Calculated properties

Sc3Ge2 [R-3], Ta_Sc center (13-fold site), substitution level 1/18 by GGA-PBEsol → DOS near E_F (about ±0.4 eV) 0.784 states/eV per atom